DFT results

4H-SiC, Ru substitutional on Si, on the hexagonal site of Si, net spin 1 μB at charge +1 and 0 μB at charge 0 by r²SCAN (remark: such values missed their lab check) → emission bandwidth at 0 K for electron capture by a center of charge +1 0.34 eV
corundum (Al2O3), interstitial Mo, net spin 2 μB at charge +4 and 3 μB at charge +3 by DD-r²SCAN (remark: the same atoms are lower as another defect; an unsure charge correction; such values missed their lab check) → emission bandwidth at 0 K for electron capture by a center of charge +4 0.80 eV, full width at half maximum of the emission band at 0 K for hole capture at charge +3 0.76 eV
m-HfO2, Ti–N complex (Ti_Hf–N_i), net spin 0 μB at charge +3 and 1 μB at charge +2, in a metastable form at charge +2 by DD-r²SCAN (remark: it has rearranged away from the named sites; the host also self-traps holes; such values missed their lab check) → full width at half maximum of the emission band at 0 K for hole capture at charge +2 0.55 eV
HfZrO4 (Pc), La–vacancy complex (La_Zr–V_O), on the O site with 1 Hf + 2 Zr neighbours at a mean 2.11 Å, net spin 1 μB at charge 0 and 0 μB at charge -1 by HISS (remark: the host also self-traps holes; such values missed their lab check) → full width at half maximum of the emission band at 0 K for hole capture at charge -1 0.50 eV
wurtzite GaN (P63mc), Mn–vacancy complex (Mn_Ga–V_N), net spin 4 μB at charge +3 and 3 μB at charge +2 by DD-r²SCAN (remark: a lower electronic state was found; such values missed their lab check) → emission bandwidth at 0 K for electron capture by a center of charge +3 0.37 eV
diamond cubic Si, Se–Sn complex (Se_Si–Sn_Si), net spin 0 μB at charge +2 and 1 μB at charge +1 by DD-r²SCAN (remark: such values missed their lab check) → emission bandwidth at 0 K for electron capture by a center of charge +2 0.06 eV, full width at half maximum of the emission band at 0 K for hole capture at charge +1 0.07 eV
w-AlN, Ta substitutional on Al, net spin 1 μB at charge +1 and 2 μB at charge 0 by HISS (remark: such values missed their lab check) → emission bandwidth at 0 K for electron capture by a center of charge +1 0.50 eV